DFT results

## BaNiSe3 in P63/mmc, No. 194
r2SCAN results
formation energy: -1.02 eV atom⁻¹

## ordered In0.75Ga0.25P0.5As0.5 in Amm2, No. 38, +1.12% shear deformation between [100] and [010]
HSE06 results
lowest zone-centre optic mode frequency (negative when imaginary): 49.05 cm-1

## NiAu7 in Fm-3m
r2SCAN results
ρ: 17.85 g/cc
average nearest-neighbor distance ⟨d_NN⟩: 2.870 angstrom
lattice constant a: 8.118 angstrom
average of the 12 shortest interatomic distances from the Au site: 2.870 angstrom

## VMo2CrO6 in R3, at 2 GPa
HSE12s results
volume per atom: 9.4 Å³/atom

## SrMgSe2 in R-3m, No. 166
PBEsol0 results
calculated lowest direct band-gap energy E_dir: 3.730 eV

## cubic Laves phase LaIr2
optB88-vdW results
remark: without LO-TO splitting
ω_max(Γ): 190 cm-1

## SnPbGe2 in Pmc21, No. 26, +0.8% biaxial strain parallel to (001)
AM05+SOC results
density of states N(E) averaged over approximately E_F ± 0.2 eV: 0.091 states/eV per atom

## MgTiIrGa in F-43m, No. 216
PBEsol results
volume per atom: 14.7 Å³/atom

## LaCoP in I41md, +0.8% biaxial strain in the (001) plane
PBEsol results
remark: without LO-TO splitting
ω_max(Γ): 319 cm-1

## ZrPdSi2 in R-3m
PBEsol results
remark: without LO-TO splitting
ω_max(Γ): 329 cm-1

## ordered Mg0.5Hg0.25Zn0.25S in R3m, No. 160
PBEsol results
remark: doubtful: two programs disagree under PBEsol
c-axis component of the lattice thermal conductivity tensor at 300 K: 1.016 W/m-K

## Ba2MgS2Cl2 in I4/mmm, No. 139
PBEsol results
lowest zone-centre optic mode frequency (negative when imaginary): 35.58 cm-1
ε_∞ (isotropic average): 4.153
directionally averaged long-wavelength refractive index: 2.038
birefringence Δn (n_e − n_o): -0.064